the La$_6$N$_3$SeS$_2$ (001) surface (C2/m, #12) (terminated by half a layer of N over La and S) was studied in r²SCAN, where its outward relaxation of surface N atoms relative to the slab center equals -0.67 Å.
the AgPtAsS$_2$ (100) surface (Cmc2$_1$, #36) (terminated by AgPtAsS$_2$ over AgPtAsS$_2$, from the bulk band edges) was studied in r²SCAN, where its E$_{vac}$ − E$_{CBM}$ equals 5.29 eV.
Within r2SCAN+rVV10 with HSE06 band edges, an Al$_{\mathrm{Si}}$ center in AgCuCdSiTe$_4$ (I$\bar{4}$, #82) (defect formation energy minimized over growth conditions) is found to have a formation energy in the 0 charge state with the Fermi level at the valence band maximum of 0.68 eV and a formation energy in the -1 charge state with the Fermi level at the valence band maximum of 0.71 eV.
Within r2SCAN+rVV10, MnNb$_2$S$_6$ (C2/m, #12) is found to have a convex hull distance ΔE$_{hull}$ of 77 meV/atom, a cohesive energy (E$_{coh}$) of 4.97 eV atom⁻¹ and a density of 4.11 g/cm³.